First-principles data

chalcopyrite CuBS2
functional: r2SCAN+rVV10
ρ: 4.13 g/cm³
energy above the convex hull of competing phases: -23 meV/atom
cohesive energy (E_coh): 4.60 eV per atom

tetragonal Mg2CdSb2 (P42/nmc, No. 137), temperature: 300
functional: Boltzmann equation in r2SCAN+rVV10
Tr(κL)/3 at 300 K from DFT (r2SCAN) and the Boltzmann transport equation: 1.31 W/m·K
minimum over directions of the lattice thermal conductivity κl at 300 K from r2SCAN Boltzmann transport: 1.14 W/m·K
κL anisotropy (max/min) at 300 K from the r²SCAN phonon BTE: 1.22
mean phonon Γ/ω (r2SCAN+vdW, 300 K): 2.8 %
off-diagonal share of the phonon thermal conductivity at 300 K (r2SCAN including dispersion interactions): 13 %

La4Ni5Cu2 (P2/m)
functional: r²SCAN
intrinsic resistivity at 300 K: 48 μΩ cm

tetragonal Be2GeSe4 (I-4, No. 82)
functional: r2SCAN+rVV10
magnetic moment per atom: 0.0 Bohr magnetons per atom